Computed values

Formula, Symmetry, Functional, Wavelength of the reflectance dip [nm], R at the reflectance dip [%]
V8Os, I4/mmm, r2SCAN, 440, 53